Calculated properties

With PET-MAD-S 1.6 (machine-learned potential), we obtain for Zn2AsBr (P3m1) a polycrystalline shear modulus in the Voigt-Reuss-Hill approximation of 14.75 GPa, an E_Hill of 38.09 GPa, an elastic stiffness constant C11 of 87.69 GPa, an elastic stiffness constant C12 of 38.99 GPa, an elastic stiffness constant C13 of 8.81 GPa and an elastic stiffness constant C33 of 32.30 GPa.